tetragonal RaVSi$_{2}$O$_{7}$ (I4/mmm) | r2SCAN+U | largest spin magnetic moment in an atom-centered sphere: 0.70 Bohr magnetons
FeSb4O12 (P1) | r2SCAN+U | largest spin magnetic moment in an atom-centered sphere: 3.92 Bohr magnetons
tetragonal Ti$_{2}$CrPtN (P4/mmm) | r2SCAN | largest spin magnetic moment in an atom-centered sphere: 2.30 Bohr magnetons
hexagonal Y$_{2}$Sc (P-62m) | r2SCAN | largest spin magnetic moment in an atom-centered sphere: 0.63 Bohr magnetons
NaBa2Cu3O6 (Fmmm) | r2SCAN | largest spin magnetic moment in an atom-centered sphere: 0.59 Bohr magnetons | ΔE (lowest non-altermagnetic order minus lowest altermagnetic order): -16 meV per magnetic atom
Ag2MoO5 (C2/c) | r2SCAN | largest spin magnetic moment in an atom-centered sphere: 0.33 Bohr magnetons | avg. spin splitting (VBM − 1 eV to VBM): 0.053 eV | splitting between spin-up and spin-down bands averaged over the bottom 1 eV of empty states: 0.039 eV | ΔE (lowest non-altermagnetic order minus lowest altermagnetic order): 2.3 meV per magnetic atom
tetragonal MgCo$_{4}$In$_{6}$ (I-42m) | r2SCAN | largest spin magnetic moment in an atom-centered sphere: 1.63 Bohr magnetons | ΔE (lowest non-altermagnetic order minus lowest altermagnetic order): -159 meV per magnetic atom
Gd3TaO7 (C2221) | r2SCAN | largest spin magnetic moment in an atom-centered sphere: 6.87 Bohr magnetons | avg. spin splitting (VBM − 1 eV to VBM): 0.011 eV | splitting between spin-up and spin-down bands averaged over the bottom 1 eV of empty states: 0.007 eV | ΔE (lowest non-altermagnetic order minus lowest altermagnetic order): 0.1 meV per magnetic atom